DFT results

When a-Ge$_{28}$As$_{26}$Sb$_{15}$Se$_{31}$ is calculated with r2SCAN+rVV10 (remark: a learned potential made the glass; this method failed its lab check; its conductivities tend to be low), the Allen-Feldman thermal conductivity (100 K) is 0.161 W/(m K), the Allen-Feldman thermal conductivity (150 K) is 0.171 W/(m K), the Allen-Feldman thermal conductivity (200 K) is 0.175 W/(m K), the Allen-Feldman thermal conductivity (250 K) is 0.177 W/(m K), the Allen-Feldman thermal conductivity (400 K) is 0.180 W/(m K) and the Allen-Feldman thermal conductivity (500 K) is 0.180 W/(m K). When amorphous 62.3HfO$_{2}$-22.7Y$_{2}$O$_{3}$-7.1Al$_{2}$O$_{3}$-7.8TiO$_{2}$ (mol%) is calculated with r2SCAN+rVV10 (remark: a learned potential made the glass), the Cahill-Pohl minimum thermal conductivity at 300 K is 0.96 W/(m K), the Cahill-Pohl minimum thermal conductivity at high temperature is 1.1 W/(m K), the longitudinal speed of sound is 5.24 km/s and the transverse speed of sound is 2.66 km/s. We ran HSE06 on a nitrogen self-interstitial (N$_{i}$) in a-Si$_{40}$N$_{40}$O$_{20}$ (remark: this method failed its lab check in oxides; a learned potential made the glass) and found that its standard deviation over sites of the transition level above valence band (+1/0) is 0.16 eV, its standard deviation over sites of the transition level above valence band (0/-1) is 0.50 eV, its standard deviation over sites of the transition level above valence band (-1/-2) is 1.02 eV and its standard deviation over sites of the transition level above valence band (+1/-1) is 0.28 eV. We ran r2SCAN on a-Mo$_{76}$Fe$_{15}$N$_{9}$ (remark: a learned potential made the glass; some cells are partly ordered) and found that its density is 9.46 g/cm³.